Computed values

Formula, Space group, Case, Functional, Remark, "Near-Fermi-level density of states (DOS, window half-width ≈ 0.2 eV) [states/eV per atom]"
Hf₂MoN₂Ti, No. 38, "(010)-oriented surface, 7.5 Å slab", optB88-vdW, -, 0.716
RbO₂ (rubidium superoxide), -, "slab model of the (100) surface, ≈10-Å-thick layer", DFT (PBEsol), -, 1.973
Zr5CN4, Immm, "(010) surface, 6.9 Å film", AM05, doubtful, 0.258
CuMg₂Sc₃, No. 123, -, OFR2, -, 0.884
HfZr2Rh3, -, "(001) film, about 15 Å thick (on the ordered crystal's own axes), with Ni for the outermost Rh", DFT (PBEsol), -, 0.682
AuBaMg₂, No. 160, "(112̄0)-oriented surface, 7.2 Å slab", AM05, -, 0.549
Ir₈W, No. 139, "(001)-oriented surface, 7.7 Å slab", r²SCAN+SOC, -, 1.139
Ba3Zn2Ge4, C2/m, "(001) surface, 8.9 Å film", DFT (PBEsol), -, 0.514